First-principles data

Calculations on tetragonal Co2NiPdN (P4/mmm) with r2SCAN meta-GGA yield an interband ε2 (0.5 eV) of 55, an interband ε2 (0.75 eV) of 37, an interband ε2 (1 eV) of 32, an interband ε2 (1.25 eV) of 31, an interband ε2 (1.5 eV) of 28 and an interband ε2 (2 eV) of 21.
With HSE06 hybrid DFT, we obtain for CoNpF6 (C2/m) a sizes of the largest moments within atomic spheres (Co) of 2.66 μB and a sizes of the largest moments within atomic spheres (Np) of 2.59 μB.
Calculations on orthorhombic LaCoRu (Imma) with r2SCAN meta-GGA yield a site moments (La) of -0.15 μB, a site moments (Co) of 1.76 μB and a site moments (Ru) of 0.69 μB.
Calculations on rhombohedral Na2LiAcBr6 (R3) with r2SCAN+rVV10 yield an energy of formation of -1.94 eV/atom.
With r2SCAN + spin-orbit coupling, we obtain for triclinic C18H12O14Y2 (P-1) a valence spin splitting of 0.00 meV, a valence spin splitting coefficient α of 0.00 eV Å, a conduction spin splitting of 0.00 meV and a conduction spin splitting coefficient α of 0.00 eV Å.
Calculations on CaPd3Al2 (P6/mmm) with r2SCAN meta-GGA yield a volume of 17.7 Å³/atom.
Calculations on cubic Ta6PtIn (Pm-3) with r2SCAN meta-GGA yield an elastic constant (C11) of 382 GPa, an elastic constant (C12) of 123 GPa and an elastic constant (C44) of 67.3 GPa.
Calculations on monoclinic Ti2Ni4Ga3 (C2/m) with r2SCAN meta-GGA yield a field gradient Vzz (Ti) of 2.71 ×10²¹ V/m², a field gradient's asymmetry (Ti) of 0.25, a quadrupole coupling size (Ti) of 16.2 MHz and a highest NQR line (Ti) of 3.45 MHz.
Calculations on monoclinic Rb3Ca2UO6 (C2/m) with r2SCAN+U yield a distance to the next valence band of its spin of 1.47 eV and a distance to the valence top of the other spin of 1.38 eV.
Calculations on Fe2Rh3 (C2/m) with r2SCAN meta-GGA yield a net moment of 0.00 μB/atom.
Calculations on KNaZrSe3 (C2/c) with r2SCAN+rVV10 yield an electron mass (at 5° from [10−1]) of 0.65 m_e, an electron mass (at 4° from [101]) of 1.8 m_e and an electron mass (along b) of 2.1 m_e.
Calculations on rhombohedral CsUSeS (R3m) with r2SCAN+rVV10 yield a states at the Fermi level of 0.11 per eV per atom.
With r2SCAN+U, we obtain for tetragonal RaSr2CoO5 (I4/mcm) a net moment of 0.00 μB/atom.
With r2SCAN meta-GGA, we obtain for monoclinic Sr3Pt4Zn7 (C2/m) an energy of formation of -0.62 eV/atom.
Calculations on tetragonal Fr5AuPoO2 (P4/mmm) with r2SCAN+rVV10 yield a mean Bader basin volume (Fr) of 43.0 Å³, a mean Bader basin volume (Au) of 34.8 Å³, a mean Bader basin volume (Po) of 65.3 Å³ and a mean Bader basin volume (O) of 16.1 Å³.
Calculations on orthorhombic Ag2In3Ga9 (Immm) with r2SCAN meta-GGA yield a permittivity at 633 nm (ε1) of -40 and a permittivity at 633 nm (ε2) of 32.